DFT results

Fe5Ga3 (Cmmm, orthorhombic)
functional: PBEsol
ΔE_f: -0.13 eV per atom

Mo2RuTe4 (P-1)
functional: PBEsol
ΔE_f: -0.32 eV per atom

BaLaPt (P4/nmm, tetragonal)
functional: SOGGA
volume: 32.2 Å3/atom

V4Cr (R-3m)
functional: MACE-MPA-0 (machine-learned potential)
lowest zone-center optical phonon frequency (negative if imaginary): 213.3 cm^-1

Hf4Pt4TlInSb2 (I-4, tetragonal)
functional: OFR2
volume: 21.0 Å3/atom

Be3HgTe4 (P-43m, cubic)
functional: HSE06
C44: 37.54 GPa
ν_VRH: 0.265
polycrystalline longitudinal sound velocity: 3.987 km/s
polycrystalline transverse sound velocity: 2.255 km/s
θ_D from elastic constants: 254.2 K

α-RuI3 (R-3, rhombohedral)
functional: r2SCAN+rVV10
volume: 31.9 Å3/atom

IrPt2PdSi4 (Pm, monoclinic), (010) in-plane biaxial strain of -1%
functional: PET-OMAD-S (machine-learned potential)
volume: 14.5 Å3/atom